Sc2SbSe (No. 166), lattice fixed to that of Sc2SbTe by GGA-PBEsol -> density of states within about 0.2 eV of the Fermi level 0.549 states/eV per atom, mean Fermi velocity 4.364 10⁵ m/s, shear modulus (Hill average) 34.16 GPa, Young's modulus (Hill average) 82.79 GPa, elastic constant C11 88.32 GPa, elastic constant C12 21.85 GPa
Al3As2Sb (No. 164) by GGA-PBEsol -> density of states within about 0.2 eV of the Fermi level 0.323 states/eV per atom